Al(C2H5)2(EtCp) adsorbed on Al/Ir-terminated IrAl(110) by rev-vdW-DF2 -> nearest-neighbour Al_ads–Ir_surf distance 2.48 Å, shortest bond from adsorbate Al to surface Al 2.59 Å, nearest-neighbour C_ads–Ir_surf distance 2.20 Å, nearest-neighbour C_ads–Al_surf distance 2.30 Å, longest Al–C bond in the adsorbed species 2.41 Å, longest intra-adsorbate C-C bond length 1.54 Å